Calculated properties

Formula & Symmetry & Case & Theory & Remark & ΔEf [eV] \\
\hline
MgNiO2 & C2/m & neutral O vacancy (next to 2 Mg and 4 Ni), 24-atom cell, from the pure elements & r²SCAN+rVV10 & doubtful: it includes the strain energy of another functional's geometry & 5.11 \\
Sc₂CSe & #160 & neutral Sc-site vacancy (V_Sc) (3-fold site), relative to the pure elements, supercell of 28 atoms & DFT (PBE) & - & 0.77 \\
Sc₅InN₆ & #12 & neutral N-site vacancy (V_N) (next to 1 In and 5 Sc), relative to the pure elements, supercell of 24 atoms & revPBE & doubtful: it includes the strain energy of another functional's geometry & 2.90 \\
9R Li & - & neutral vacancy (V_Li) (site 1 of 2), relative to the pure elements, supercell of 48 atoms & WC & doubtful: it includes the strain energy of another functional's geometry & 0.61 \\
Sn₂Si₃C₂Ge₃ & #1 & neutral C-site vacancy (V_C) (next to 1 Si), relative to the pure elements, supercell of 30 atoms & SevenNet-l3i5 (machine-learned potential) & doubtful: it relaxed to a cell whose proportions differ from the given one's by over 8% & -0.94 \\
Pb₃ZrTi₂O₉ & #99 & neutral Ti-site vacancy (V_Ti) (site 2 of 2), relative to the pure elements, supercell of 30 atoms & vdW-DF-C09 & doubtful: it includes the strain energy of another functional's geometry & 14.05 \\
In3AlP4 & P-4m2 & neutral O interstitial, 32-atom cell, from the pure elements & DFT (PBE) & - & -2.10 \\
CaHfAs2 & R-3m & neutral Ca vacancy, under -0.5% of biaxial strain in the (0001) plane ({111} on the underlying cubic axes), 28-atom cell, from the pure elements & DFT (PBEsol) & - & 4.04 \\
TiWCu & P3m1 & neutral Cu-on-W antisite, 27-atom cell, from the pure elements & DFT (PBE) & - & -0.39 \\
Li₂Cu₂SeTe & #99 & neutral Te-site vacancy (V_Te), relative to the pure elements, supercell of 24 atoms & PET-OMAD-S (machine-learned potential) & - & 2.27 \\
WMoSe₃Te & #156 & neutral Te-site vacancy (V_Te), relative to the pure elements, supercell of 24 atoms & SevenNet-0+D3(BJ) (machine-learned potential) & - & 2.05 \\
InAlAsP & #25 & neutral In-site vacancy (V_In), relative to the pure elements, supercell of 32 atoms & DFT (PBEsol) & - & 3.72 \\
VSiC₂ & #156 & neutral C self-interstitial (Cᵢ), relative to the pure elements, supercell of 32 atoms & SevenNet-l3i5 (machine-learned potential) & - & 1.31 \\
CaPbTi2O6 & Pmm2 & neutral O vacancy (site 4 of 4), 30-atom cell, from the pure elements & DFT (PBEsol) & - & 4.94 \\
Li₂Ga₂SiGe & #115 & neutral Ge-on-Ga antisite defect (Ge_Ga), relative to the pure elements, supercell of 24 atoms & optB88-vdW & doubtful: it includes the strain energy of another functional's geometry & 0.99 \\
zinc-blende AlAs & #216 & neutral Al-site vacancy (V_Al), As-rich environment, 32 atoms per supercell & DFT (PBEsol) & - & 3.30 \\
AgBiAsI & #160 & neutral I-on-Bi antisite defect (I_Bi), relative to the pure elements, supercell of 28 atoms & r2SCAN meta-GGA & - & 0.65 \\
WGeSi & #107 & neutral W-site vacancy (V_W), relative to the pure elements, supercell of 27 atoms & DFT (PBE) & doubtful: it includes the strain energy of another functional's geometry & 2.02 \\
Hg & P6/mmm & neutral Hg vacancy (14-fold site), 27-atom cell, from the pure elements & DFT-LDA & - & 0.89 \\
Ge₅Si₇ & #156 & neutral Ge-site vacancy (V_Ge) (site 1 of 5), Si-rich environment, 36 atoms per supercell & DFT-LDA & doubtful: it includes the strain energy of another functional's geometry & 2.62 \\
InAl₃AsPSb₂ & #25 & neutral In-on-P antisite defect (In_P), relative to the pure elements, supercell of 32 atoms & PET-MAD-S 1.6 (machine-learned potential) & - & 2.61 \\
WMo3Se6Te2 & P3m1 & neutral W-on-Se antisite (site 2 of 6), 36-atom cell, from the pure elements & DFT-LDA & doubtful: it includes the strain energy of another functional's geometry & 5.71 \\
In₂AlP₃ & #156 & neutral Ar in an interstitial position (Arᵢ), relative to the pure elements, supercell of 24 atoms & PET-OMat-S (machine-learned potential) & - & 4.18 \\
BiSbTe₂ & #156 & neutral Bi-site vacancy (V_Bi) (site 1 of 3), relative to the pure elements, supercell of 36 atoms & PBE+D3 & doubtful: it includes the strain energy of another functional's geometry & 1.67 \\
InAlO₃ & #12 & neutral Al-site vacancy (V_Al), relative to the pure elements, supercell of 30 atoms & PET-OMat-S (machine-learned potential) & - & 12.05 \\
CaFCl & #194 & neutral Ca-site vacancy (V_Ca), relative to the pure elements, supercell of 24 atoms & RPBE & doubtful: it includes the strain energy of another functional's geometry & 10.48 \\
TaMoS2Te2 & P-6m2 & neutral Te-on-Ta antisite, 24-atom cell, from the pure elements & DFT (PBE) & doubtful: it includes the strain energy of another functional's geometry & 5.21 \\
Cs2HgO2 & I4/mmm & neutral O vacancy, under -2% of biaxial strain in the (001) plane, 25-atom cell, from the pure elements & PBEsol+D3 & - & 2.46 \\
InGa₂AlSb₄ & #1 & neutral Al-on-Ga antisite defect (Al_Ga) (site 1 of 2), relative to the pure elements, supercell of 32 atoms & PET-MAD-S 1.6 (machine-learned potential) & - & -0.06 \\
beta-PtAl & - & neutral Al-site vacancy (V_Al), Pt-rich environment, 32 atoms per supercell & PET-OMAD-S (machine-learned potential) & - & -0.42 \\
TaMoS₄ & #187 & neutral Mo-on-S antisite defect (Mo_S) (next to 3 Mo), relative to the pure elements, supercell of 24 atoms & PET-MAD-S 1.6 (machine-learned potential) & doubtful: it includes the strain energy of another functional's geometry & 3.88 \\
ZrSiTe & #129 & neutral Te self-interstitial (Teᵢ), relative to the pure elements, supercell of 24 atoms & AM05 & doubtful: it includes the strain energy of another functional's geometry & 4.23 \\